Computed values

Within TM, Mo4Ru5Al in P4/mmm, #123 is found to have a computed VBM–CBM gap of 0.00 eV.

Within mBEEF, Ca3Cu3Ga6Sn2Si in C2 (at 9 GPa) is found to have a D(E) averaged from about 0.4 eV below to about 0.4 eV above E_F of 0.207 states/eV per atom.

Within TM, Zr2WSi2 in P4/mbm (+1.6% biaxial strain in the (001) plane) is found to have a reflectance R at λ = 589 nm of 51.21 %, a refractive index at a wavelength of 589 nm of 3.577, an imaginary refractive index (589 nm) of 2.894, a refractive index at a wavelength of 193 nm of 2.251 and an imaginary refractive index (193 nm) of 2.568.

Hg5ZnSe3Te3 in P3m1, #156 was studied in PET-MAD-S 1.6 (machine-learned potential) (remark: without LO-TO splitting), where its maximum zone-center phonon frequency (no LO-TO splitting) equals 210 cm⁻¹.

Within r2SCAN meta-GGA, Nb3W6Mo2 in C2/m is found to have a volume per atom of 16.3 A^3/atom.

Within HISS, FePt2Pd in Pmmm, #47 is found to have a volume per atom of 14.6 A^3/atom.

Within AM05, InAlAsSb in P2_1/m, #11 is found to have a D(E) averaged from about 0.2 eV below to about 0.2 eV above E_F of 0.365 states/eV per atom.

Within rSCAN, Pt5SnSb in P4/mmm, #123 is found to have a D(E) averaged from about 0.2 eV below to about 0.2 eV above E_F of 0.403 states/eV per atom.

PrAg3Sb2 in P-3m1, #164 was studied in GGA-PBEsol, where its volume per atom equals 22.1 A^3/atom.

Within r2SCAN meta-GGA, Fe4Pt6CoNi in P4/mmm, #123 (at a pressure of 8 GPa) is found to have a D(E) averaged from about 0.4 eV below to about 0.4 eV above E_F of 0.714 states/eV per atom, a spin polarization P close to the Fermi level of -56.40 % and a largest on-site spin moment of 3.231 μB.

Pt5NiSb in P4/mmm, #123 was studied in vdW-DF, where its magnetic moment equals 0.00 μB per atom.

Sr2CuTeO6 in I4/m was studied in r2SCAN meta-GGA, where its E_f equals -2.08 eV per atom.